CuNa6F12 (space group R-3, no. 148) | r2SCAN meta-GGA | electron mass (in the ab plane): 4.2 m_e | electron mass (along c): 3.0 m_e
NiZnGe (space group F-43m) | r2SCAN meta-GGA | wavelength (dip in reflectance): 480 nm | reflectance (dip in reflectance): 42 %
CsGd2CuS4 (space group Cmcm) | r2SCAN+rVV10 | electron effective mass: 0.75 electron masses
NpLa2K3S6 (space group C2/m, no. 12) | r2SCAN+rVV10 | electrons per atom (filled shells, K 3p): 6.0 | band centre from the valence band top (filled shells, K 3p): -14.01 eV | electrons per atom (filled shells, La 5d): 1.7 | electrons per atom (filled shells, La 4f): 0.2 | band centre from the valence band top (filled shells, La 4f): -2.18 eV | electrons per atom (filled shells, Np 6d): 1.9